Computed values

Ni2GeSi (Pmn2_1), uniaxial [010] strain of -1% | PBEsol | density of states within about 0.2 eV of the Fermi energy: 0.281 states/eV per atom | E_strained − E_unstrained: 0.806 meV/atom | axial stress under uniaxial loading (tensile positive): -1.810 GPa
SbP2 (P2_1/m) | LDA | density of states within about 0.2 eV of the Fermi energy: 0.385 states/eV per atom
TaHf2VC2 (Cm) | PBE | density of states within about 0.2 eV of the Fermi energy: 0.653 states/eV per atom
L12 AuCu3 (Pm-3m), +2.25% shear strain between [110] and [001] | PBE | density of states within about 0.2 eV of the Fermi energy: 0.281 states/eV per atom | mean magnitude of the group velocity on the Fermi surface: 8.429 10⁵ m/s | E_strained − E_unstrained: 1.547 meV/atom | shearing stress (τ): 1.728 GPa